Computed values

Q: What does PBE give for NaLiO8Cl2 (Amm2) (+2.4% biaxial strain in the (100) plane, other dimensions held)?
A: The mean distance to the nearest neighbour is 1.596 Å, the shortest distance from Li to its first shell of neighbours is 2.210 Å and the longest distance from Li to its first shell of neighbours is 2.428 Å.

Q: What does PBE give for ordered Ba₀.₅Sr₀.₅HfO₃ (P4/mmm) (+1.6% biaxial strain in the (001) plane, other dimensions held)?
A: The mean distance to the nearest neighbour is 2.278 Å, the shortest distance from O to its first shell of neighbours is 2.066 Å and the longest distance from O to its first shell of neighbours is 2.126 Å.

Q: What does PBEsol give for Bi2FeAlO6 (R3) (+3.38% shear strain between [0001] and [11-20])?
A: The mean distance to the nearest neighbour is 1.989 Å, the shortest distance from Bi to its first shell of neighbours is 2.287 Å and the longest distance from Bi to its first shell of neighbours is 2.512 Å.

Task: estimate the r2SCAN result for NaGe₅ (P-42₁m) (+2% uniaxial strain along [110], other dimensions held).
Answer: mean distance to the nearest neighbour 2.554 Å, shortest distance from Na to its first shell of neighbours 2.763 Å and longest distance from Na to its first shell of neighbours 3.286 Å

Q: What does r2SCAN give for a 2D form of TaIrTe₄ (tantalum iridium tetratelluride) (+1% biaxial strain in its plane)?
A: The mean distance to the nearest neighbour is 2.702 Å, the height between the outermost atoms is 3.962 Å, the shortest distance from Te to its first shell of neighbours is 2.648 Å and the longest distance from Te to its first shell of neighbours is 2.912 Å.

Q: What does PBEsol give for a 2D form of WReO₆ (-0.5% biaxial strain in its plane) (remark: doubtful)?
A: The mean distance to the nearest neighbour is 1.793 Å and the shortest distance from O to its first shell of neighbours is 1.679 Å.

Q: What does PBE give for Rb₄Au₇Sn₂ (R-3m) (+2.25% biaxial strain in the (11-20) plane, other dimensions held)?
A: The mean distance to the nearest neighbour is 3.012 Å, the shortest distance from Au to its first shell of neighbours is 2.684 Å and the longest distance from Au to its first shell of neighbours is 2.849 Å.

Q: What does r2SCAN+rVV10 give for CsF (Fm-3m) (on the lattice of TlF)?
A: The mean distance to the nearest neighbour is 2.756 Å and the mean distance from the Cs site to its 6 nearest neighbours is 2.756 Å.

Q: What does PBEsol give for CaAgO₂ (Cmme) (+2.4% uniaxial strain along [001], other dimensions held)?
A: The mean distance to the nearest neighbour is 2.193 Å, the shortest distance from Ag to its first shell of neighbours is 2.096 Å and the longest distance from Ag to its first shell of neighbours is 2.261 Å.

Task: estimate the PBEsol result for Zr5CuSn3 (P63/mcm) (-3% uniaxial strain along [11-20], other dimensions held).
Answer: mean distance to the nearest neighbour 2.773 Å, shortest distance from Sn to its first shell of neighbours 2.847 Å and longest distance from Sn to its first shell of neighbours 3.079 Å

Q: What does r2SCAN give for a sheet of Hf3S4Se2 (+1.5% biaxial strain in its plane)?
A: The mean distance to the nearest neighbour is 2.576 Å, the height between the outermost atoms is 2.974 Å, the shortest distance from S to its first shell of neighbours is 2.545 Å and the longest distance from S to its first shell of neighbours is 2.567 Å.

Q: What does PBE give for a 2D form of SnCdSeTe (on the lattice of SnGeSeTe)?
A: The mean distance to the nearest neighbour is 2.737 Å, the height between the outermost atoms is 3.150 Å and the mean distance from the Cd site to its 3 nearest neighbours is 2.713 Å.

Q: What does PBE give for ordered Ga₀.₂₅Al₀.₇₅P₀.₅Sb₀.₅ (P-4m2) (+3% biaxial strain in the (001) plane, other dimensions held)?
A: The mean distance to the nearest neighbour is 2.564 Å, the shortest distance from Al to its first shell of neighbours is 2.489 Å and the longest distance from Al to its first shell of neighbours is 2.690 Å.

Task: estimate the PBE result for a 2D form of GaSbSeTe₂.
Answer: mean distance to the nearest neighbour 2.846 Å, height between the outermost atoms 7.000 Å, lattice constant a 4.059 Å and mean distance from the Ga site to its 3 nearest neighbours 2.610 Å

Q: What does LDA give for Ba₃ZrHf₂O₉ (P4/mmm) (on the lattice of Pb3ZrHf2O9)?
A: The mean distance to the nearest neighbour is 2.210 Å and the mean distance from the Ba site to its 12 nearest neighbours is 2.892 Å.

Task: estimate the PBEsol result for InGa4As2Sb3 (R3m) (on the lattice of InGa4P2Sb3).
Answer: mean distance to the nearest neighbour 2.514 Å and mean distance from the As site to its 4 nearest neighbours 2.521 Å